gas-phase dissociation GeMe3(NMe2) → GeMe3 + NMe2 / CCSD(T)//ωB97X-D3(BJ) (remark: not checked against measurements) / BDE(0 K): 3.37 eV
gas-phase dissociation Sc(SMe)3 → Sc(SMe)2 + SMe / PBE0-D3(BJ)//ωB97X-D3(BJ) (remark: not checked against measurements) / BDE(0 K): 3.75 eV